First-principles data

rev-vdW-DF2 gives GeSnO2 [Pma2] a calculated Eg (direct) of 2.238 eV.
PET-OMat-S (machine-learned potential) gives rhombohedral W₃Mn [R-3m] a mean atomic volume of 15.2 Å³ per atom.
DFT-PBEsol gives ZrNb2N3 [P-3m1] a mean atomic volume of 10.9 Å³ per atom.
DFT-PBEsol gives monoclinic ordered Na₀.₅Li₀.₅C [C2/c] (-1.5% (001) biaxial strain) a calculated energy gap of 3.35 eV.